First-principles data

Hf3PtS8 (P-3m1) by MGGAC => calculated largest energy gap near the Fermi level 1.334 eV, calculated HOMO-LUMO gap 1.334 eV
MgCd2Zn2O5 (Cm) by HSE06 hybrid DFT => calculated largest energy gap near the Fermi level 1.946 eV, calculated HOMO-LUMO gap 1.946 eV
low-pressure magnesium boronitride, F on the N site (F_N) (4-fold site), 1/18 substitution by r2SCAN meta-GGA => calculated largest energy gap near the Fermi level 1.912 eV, calculated HOMO-LUMO gap 1.912 eV
Al5As5InSb (Pm) by DD-r2SCANH => calculated largest energy gap near the Fermi level 1.617 eV, calculated HOMO-LUMO gap 1.617 eV
Cs4Au2AsBi (Amm2), Ge substituting for Bi, 1 in 4 by r2SCAN meta-GGA => calculated largest energy gap near the Fermi level 0.505 eV, calculated HOMO-LUMO gap 0.505 eV
LiPSr (P4/nmm), neutral Sr vacancy defect (Vac_Sr), 24-atom supercell by MS-PBEl (remark: doubtful: the moment doesn't fit the electron count, so bands are partly filled on this k-mesh) => calculated largest energy gap near the Fermi level 1.607 eV, calculated HOMO-LUMO gap 0.000 eV
GeSi5 (C2), neutral antisite Ge on the Si sublattice (Ge_Si) (site 1 of 6), 48-atom supercell by r2SCAN0 => calculated largest energy gap near the Fermi level 1.873 eV, calculated HOMO-LUMO gap 1.873 eV
Ge2Si (Cm), In substituting for Ge (next to 2 Ge and 2 Si), 1 in 24 by HSE06 hybrid DFT => calculated largest energy gap near the Fermi level 0.409 eV, calculated HOMO-LUMO gap 0.000 eV
InLaSr2Te4 (P2/m), neutral Sr vacancy defect (Vac_Sr) (site 1 of 2), 32-atom supercell by HISS (remark: doubtful: the moment doesn't fit the electron count, so bands are partly filled on this k-mesh) => calculated largest energy gap near the Fermi level 0.254 eV, calculated HOMO-LUMO gap 0.000 eV, total spin moment per cell 1 μ_B, maximum site-projected spin moment 0.144 μ_B
cadmium carbodiimide (R-3m), Au on the Cd site (Au_Cd), 1/8 substitution by HSE06 hybrid DFT (remark: doubtful) => calculated largest energy gap near the Fermi level 1.162 eV
β-vanadia (P2_1/m) by MGGAC => calculated largest energy gap near the Fermi level 1.998 eV, calculated HOMO-LUMO gap 1.998 eV [experiment: V2O5 (phase not stated): optical gap = 2.2 eV (undoped)]
KSe4TaTl2 (I-42m) by N12-SX => calculated largest energy gap near the Fermi level 2.970 eV, calculated HOMO-LUMO gap 2.970 eV
hexagonal diamond Si (P63/mmc), Nb substituting for Si, 1 in 36 by HSE06 hybrid DFT => calculated largest energy gap near the Fermi level 0.411 eV, calculated HOMO-LUMO gap 0.000 eV, total spin moment per cell 1 μ_B, maximum site-projected spin moment 0.651 μ_B [experiment: undoped Si (4H, P63/mmc): optical gap = 1.2 eV (single crystal)]
HfZr3S4Se4 (P1), neutral Se vacancy (site 4 of 4), 24-atom cell by M11 (remark: doubtful: the moment doesn't fit the electron count, so bands are partly filled on this k-mesh) => calculated largest energy gap near the Fermi level 1.018 eV, calculated HOMO-LUMO gap 0.000 eV, total spin moment per cell 1.5 μ_B, maximum site-projected spin moment 0.267 μ_B
ordered CdS0.6Se0.4 (C2), Ag on the Cd site (Ag_Cd) (site 1 of 3), 1/15 substitution by HSE06 hybrid DFT => calculated largest energy gap near the Fermi level 1.661 eV, calculated HOMO-LUMO gap 0.000 eV
MgS8V4 (F-43m), Te on the S site (Te_S) (4-fold site), 1/32 substitution by CAM-B3LYP => calculated largest energy gap near the Fermi level 3.163 eV, calculated HOMO-LUMO gap 3.163 eV, total spin moment per cell 24 μ_B, maximum site-projected spin moment 1.838 μ_B